DFT results

| crystal | symmetry | functional | magnetic moment per atom [Bohr magnetons per atom] |
|---|---|---|---|
| Ca2TaNbO4F2 | Pma2 | r²SCAN | 0.0 |